Calculations on the recoil ejection of GaCl from the surface of initially adsorbate-free GaAs(110) slab with Cl added at an areal density of 3.0 nm⁻² (collective kick of the GaCl unit (shared ligands in) along the surface normal, outward, 3 Ga–As and 1 Cl–Ga bonds to the surface, Ga at −1.91 Å relative to the highest atom, 1.35 nm² cell, 0 K) with r2SCAN meta-GGA yield a mean Bader charge of the Ga bonded to it (before the kick) of 0.89 e.
Calculations on interfacial Ti at coincident Rh(111)/TiN(001) (one solute per 1.00 nm² of interface, lattice-matched at 16:11 surface cells with a 4.3° twist, mismatch strain of 2.4% and -0.8% taken up by TiN) with r2SCAN meta-GGA (remark: this method missed its lab check; an idealized interface, with no sites tried inside the TiN; the host has moments that may be an artifact) yield a Rice-Wang change in the work of separation per solute atom (negative if embrittling) (solute on the Rh fracture surface) of -0.23 eV and a change in the work of separation per area (solute on the Rh fracture surface) of -0.04 J/m².
With harmonic transition-state theory on RPBE//rev-vdW-DF2, we obtain for the reaction Al(dmap)Cl* → AlCl* + dmap* on Al-terminated NiAl(100) (dmap: 1-dimethylamino-2-propoxide) (remark: DFT didn't follow the whole path) a log10 of the forward rate constant in s⁻¹ (200 °C) of 6.2, a log10 of the forward rate constant in s⁻¹ (300 °C) of 7.4, a log10 of the forward rate constant in s⁻¹ (400 °C) of 8.2 and a log10 of the backward rate constant in s⁻¹ (300 °C, per site at unit coverages) of 3.8.
With r2SCAN+rVV10 with HSE06 band edges, we obtain for a tantalum-on-germanium substitution in ordered GeSe0.75S0.25 (P-1, #2) (ordered alloy, site 2i, nearest neighbors S ×1 and Se ×2, mean distance 2.53 Å, μ set to pure-element values) (remark: not checked against measurements) a formation energy with Fermi level in mid gap of 0.74 eV and a most stable charge with Fermi level in mid gap of 0.00 e.
With optB88-vdW//rev-vdW-DF2, we obtain for CH3N(CH3)CH2C(CH2)O/NiSi(010) (Ni/Si-terminated, axis convention b < a < c) (remark: the same calculation in rev-vdW-DF2 missed its lab check) a formation energy (against CH4(g), H2O(g), NH3(g) and H2(g)) of 3.34 eV.
With HSE06-D3(BJ)//r2SCAN+rVV10 with a CCSD(T) cluster correction, we obtain for the etch step (*N)3Si(OH) + H2O(g) + H2O(g) → (*N)2Si(OH)2 + *NH + H2O(g) (H2O breaking the Si-N back bond, with a second H2O as the proton's relay) on β-Si3N4(10-10) with 4.5 NH2 and 4.5 NH per nm² (1.32 nm² cell) (remark: not checked against measurements; a better way to the gas may need less) a desorption energy of the gaseous product of 0.29 eV.
With r2SCAN meta-GGA, we obtain for a (001) slab of titanium(IV) oxide (TiO2) (P42/mnm, #136) (rutile-type structure, 17.7 Å slab, with a stepped cut in a cell of 4.60 × 9.19 Å) (remark: may depend on the slab's thickness; may be a surface state) a depth of the highest filled level below the vacuum level of 6.34 eV.
Calculations on a surface Mo atom (bonded to 2 O and 10 Mo, and to C of the adsorbate; 1.0 Å below the adsorbate-free surface's top heavy atom) beside reacted Hf(MeCp)2Me(OMe) (split into C13H17HfO (on Mo and O) and CH3 (on Mo)) on Mo(110)-(2×1)-O (θ = 1/2, 3-fold hollow sites) (0.55 nm⁻² coverage) with PBEsol ΔSCF on r2SCAN+rVV10 geometries (remark: its lab check passed, but had no case like this; other products may be lower) yield a core-level Mo 3d5/2 binding energy (from the Fermi level, calibrated to one measured line) of 228.34 eV and a core-level Mo 3d5/2 binding-energy shift (relative to the substrate's own line) of 0.44 eV.
With HSE06 ΔSCF on r2SCAN+rVV10 geometries, we obtain for a C atom (in C11H20O2; bonded to 3 H and C; one of 6 alike) of reacted 2,2,6,6-tetramethyl-3,5-heptanedione (enol) (turned into C12H23O2 (with CH3 from the slab, on Si)) on amorphous SiO2 with 4.1 Si-CH3 per nm² (coverage 0.34 per nm²) (remark: not checked against measurements; one small patch, and a learned potential made the glass; other products may be lower) a core-level C 1s binding-energy shift (relative to C bonded to 3 H and C in gaseous Hthd, a mean over 6 such atoms) of -1.10 eV.
Calculations on cubic SrTiO3 (Pm-3m) with Si/(Si+Ti) = 12.5% (2.1×10²¹ cm⁻³) (periodically doped with neutral impurities, r2SCAN cell parameters from before doping, excluding SOC) with LAK on r2SCAN geometries (remark: not checked against measurements) yield a shift on doping of the lowest level into which the conduction band edge splits of 0.048 eV, a spectral weight of the lowest level into which the conduction band edge splits of 78 %, a shift on doping of the second-lowest level into which the conduction band edge splits of 0.281 eV and a spectral weight of the second-lowest level into which the conduction band edge splits of 14 %.
Calculations on an O atom (bonded to 4 In; 3.04 Å from the defect) at an O vacancy holding two H (charge +2; as one H on metal and a hydroxyl; the missing O was bonded to 2 In and 1 Zn; nearest metals Zn at 1.8 Å, In at 2.2 Å, In at 2.5 Å, In at 3.4 Å and In at 3.4 Å) in non-crystalline In-Zn oxide of metal composition In:Zn = 5:1 with r2SCAN meta-GGA (remark: such values missed their lab check; a learned potential made the glass) yield a quadrupole coupling C_Q of ¹⁷O of 2.06 MHz and a field-gradient asymmetry η of 0.75.
Calculations on the O-precovered (12.9 atoms/nm²) Si termination of tetragonal WSi2(112) with one I adatom added (1.24 nm² surface supercell) with r2SCAN+rVV10//rev-vdW-DF2 (remark: the same calculation in rev-vdW-DF2 missed its lab check on clean surfaces; the surface itself rearranges; may include a further rebuilding of the surface) yield an adsorption energy (negative if bound) of -2.19 eV and a change in adsorption energy from the clean surface (positive if weaker) of 0.65 eV.
With DFT (PBEsol), we obtain for the open step along [1-100] on the (0001) surface of Ti (P63/mmc) (unreconstructed, one layer high, from the vicinal (1 1 -2 11) surface with terraces 8.0 Å wide, mean of two alternating steps) a lowering of the step energy by relaxation (per period) of 105 meV, a number of missing neighbours per period (within 3.41 Å, beyond the terraces') of 4, a step period of 5.02 Å and a step height of 2.30 Å.
Calculations on manganese hopping between interstitial positions in vanadium(III) nitride (VN) (P-6m2, #187) with r2SCAN meta-GGA yield a Bader charge of Mn (in the lowest state) of 0.20 e, a magnetic moment of Mn (in the lowest state) of 0 μB, a relaxation volume (in the lowest state) of 16.1 Å³, a shortest Mn-N distance (in the lowest state) of 1.67 Å and a shortest Mn-V distance (in the lowest state) of 2.13 Å.
With harmonic transition-state theory on rev-vdW-DF2, we obtain for CCHCHC(O)CCHCHC* → CCHCHCO* + CCHCHC* on Pt(111) (remark: this method missed its lab check on barriers) a log10 of the forward rate constant in s⁻¹ (200 °C) of 4.1, a log10 of the forward rate constant in s⁻¹ (300 °C) of 5.7, a log10 of the forward rate constant in s⁻¹ (400 °C) of 6.8 and a log10 of the backward rate constant in s⁻¹ (300 °C, per site at unit coverages) of 0.6.
With r2SCAN meta-GGA, we obtain for an In dangling bond (backed by two P and one O) with added F near the interface of HfO2 on In-terminated InP(001) (1.0 Å into the InP from interface 2, the lower cation-terminated (001) face of InP against HfO2) (remark: one site in one model; one charge is only metastable; a lower structure may be missing; the passivant also bonds to other atoms; its depth differs with its charge; the same calculation in HSE06 missed its lab check) a transition level above valence band of InP (+1/0) of -0.79 eV.